{"formula": "SrNi3B", "sg": "Imma, no. 74", "xc": "DFT-HSE06", "bulk modulus [GPa]": 99}